Computed values

Ge1 Mn3 (space group P6_3/mmc), +3.6% biaxial strain in the (10-10) plane, other dimensions held by GGA-PBE => ⟨dNN⟩ 2.503 angstrom, minimum first-shell distance around Ge 2.566 angstrom, longest Ge–X distance (X = first-shell neighbor) 2.766 angstrom
ordered W0.5Mo0.5Se2, ultrathin sheet by GGA-PBE => ⟨dNN⟩ 2.543 angstrom, thickness t measured between outermost atomic centres 3.349 angstrom, length of lattice vector a 3.319 angstrom, cell length b 5.749 angstrom, mean distance d_avg of the 3 nearest atoms from the Se site 2.544 angstrom
NaBr (sodium bromide) (space group Fm-3m), on the lattice of NaCl by r²SCAN => ⟨dNN⟩ 2.797 angstrom, mean distance d_avg of the 6 nearest atoms from the Br site 2.797 angstrom
Co1 Fe1 N2 (space group P-4m2), +2.4% biaxial strain in the (001) plane, other dimensions held by GGA-PBEsol => ⟨dNN⟩ 1.836 angstrom, minimum first-shell distance around Fe 1.827 angstrom, longest Fe–X distance (X = first-shell neighbor) 1.827 angstrom
MnP-type nickel monogermanide, +2.25% shear strain between [010] and [001] by LDA => ⟨dNN⟩ 2.303 angstrom, minimum first-shell distance around Ni 2.303 angstrom, longest Ni–X distance (X = first-shell neighbor) 2.801 angstrom
Mn3GaN (manganese gallium nitride) (space group Pm-3m), +1.5% biaxial strain in the (001) plane, other dimensions held by GGA-PBE => ⟨dNN⟩ 2.058 angstrom, minimum first-shell distance around Mn 1.886 angstrom, longest Mn–X distance (X = first-shell neighbor) 1.915 angstrom
YS (space group Fm-3m), on the lattice of ScS by GGA-PBE => ⟨dNN⟩ 2.611 angstrom, mean distance d_avg of the 6 nearest atoms from the Y site 2.611 angstrom
Sc2InN3 (space group P-3m1), +1.2% shear strain between [0001] and [1-100] by GGA-PBE => ⟨dNN⟩ 2.270 angstrom, minimum first-shell distance around N 2.241 angstrom, longest N–X distance (X = first-shell neighbor) 2.342 angstrom
Ru2 Sc3 (space group P6_3/m), on the lattice of Lu3Ru2 by r²SCAN => ⟨dNN⟩ 2.753 angstrom, mean distance d_avg of the 13 nearest atoms from the Sc site 3.259 angstrom
ordered Ge0.2Si0.8 (space group R3m), +2% biaxial strain in the (10-10) plane, other dimensions held by GGA-PBEsol => ⟨dNN⟩ 2.386 angstrom, minimum first-shell distance around Ge 2.400 angstrom, longest Ge–X distance (X = first-shell neighbor) 2.443 angstrom
Ga2 O4 Sn1 (space group Ama2), +4.5% shear strain between [001] and [100] by GGA-PBEsol => ⟨dNN⟩ 1.884 angstrom, minimum first-shell distance around Sn 2.131 angstrom, longest Sn–X distance (X = first-shell neighbor) 2.256 angstrom
B4 La1 O12 Sc3 (space group R32), on the lattice of LaFe3B4O12 by GGA-PBEsol => ⟨dNN⟩ 1.510 angstrom, mean distance d_avg of the 6 nearest atoms from the Sc site 2.042 angstrom